DFT (r2SCAN) gives a (010) slab of ThRu₄Sb₂As₁₀ (C2/m) (remark: may be polar) a surface energy of 1.04 J/m².
DFT (r2SCAN) predicts that a (110) slab of Cu₆AgZn₆ (I4/mmm) has a surface energy of 1.31 J/m².
DFT (r2SCAN) gives the (102) surface of ZnGa2SnAs4 (I-4) a surface energy of 0.70 J/m².
DFT (r2SCAN) predicts that a (210) slab of YMgAlB₆ (Pmma) has a surface energy of 2.09 J/m².
r²SCAN+U gives the (01-12) surface of LaBiFe2O6 (R3) a surface energy of 0.99 J/m².
DFT (r2SCAN) predicts that a (331) slab of AcOF (F-43m) has a surface energy of 0.81 J/m².
DFT (r2SCAN) predicts that a (312) slab of HgBe₂Te₃ (Imm2) has a surface energy of 0.29 J/m².
r²SCAN+rVV10 predicts that a (10-14) slab of Rb₂Na₂Sn₂Sb₂BrCl (R3m) (remark: may be polar) has a surface energy of 0.43 J/m².
r²SCAN+rVV10 gives a (100) slab of CsRbCdSnTe₄ (P-42c) a surface energy of 0.29 J/m².
DFT (r2SCAN) gives a (100) slab of NaZnSb (Pnma) a surface energy of 0.35 J/m².
r²SCAN+rVV10 gives a (01-12) slab of BaSrTi₂O₆ (R3m) (remark: may be polar) a surface energy of 1.40 J/m².
DFT (r2SCAN) predicts that a (20-1) slab of Lu₂Si₂O₇ (C2/m) has a surface energy of 1.30 J/m².
DFT (r2SCAN) predicts that the (121) surface of MgAlIrS4 (Imma) has a surface energy of 0.99 J/m².
DFT (r2SCAN) gives a (010) slab of Si₂Te₃ (P1) a surface energy of 0.03 J/m².
DFT (r2SCAN) predicts that a (102) slab of Ti₂Ru₄BeSi (I4₁/amd) has a surface energy of 2.40 J/m².
DFT (r2SCAN) gives a (10-13) slab of MgAlB₄ (P6/mmm) a surface energy of 2.24 J/m².
DFT (r2SCAN) gives the (110) surface of Tl3VO4 (I-43m) a surface energy of 0.06 J/m².
DFT (r2SCAN) gives a (212) slab of Pd₂CuSn (P4/mmm) a surface energy of 1.14 J/m².
DFT (r2SCAN) predicts that a (131) slab of Ta₂NbB₂ (Cmmm) has a surface energy of 3.36 J/m².
DFT (r2SCAN) gives a (10-17) slab of LuScPdB₃C₃Bi (R3) a surface energy of 1.42 J/m².
DFT (r2SCAN) predicts that a (110) slab of SnGeO₄ (Cmmm) has a surface energy of 1.29 J/m².
DFT (r2SCAN) predicts that a (10-1) slab of Rb₃TaO₃(O₂) (P2₁/c) (remark: perhaps lowered by a distortion) has a surface energy of 0.26 J/m².
DFT (r2SCAN) predicts that a (01-12) slab of KAu₅Ga₈ (P-3m1) has a surface energy of 0.64 J/m².
r²SCAN+rVV10 predicts that a (011) slab of KTlTe (Pnma) has a surface energy of 0.30 J/m².